First-principles data

| Formula | Case | Method | Remark | Ground-state Bader charge of Hf [e] | net Bader charge of the core-ionized hafnium atom, core-hole charge included [e] |
|---|---|---|---|---|---|
| HfO2 (amorphous, bare surface) | surface Hf atom (bonded to 5 O, and to O of the adsorbate; 1.9 Å below the adsorbate-free surface's top heavy atom) beside reacted EtOH (split into C2H5O (on Hf) and H (on O)), surface coverage 0.84 nm⁻² | r2SCAN on r2SCAN+rVV10 geometries | one small patch, and a learned potential made the glass; other products may be lower | 2.60 | 2.74 |